Simulation summary

formula  symmetry  case  theory  result
MgTi5  P-6m2, hexagonal  at 10 GPa  PBEsol  atomic volume 16.0 Å3/atom
Cs2TiBr6  Fm-3m  -  DD-r²SCANH  calculated minimum direct band gap 4.012 eV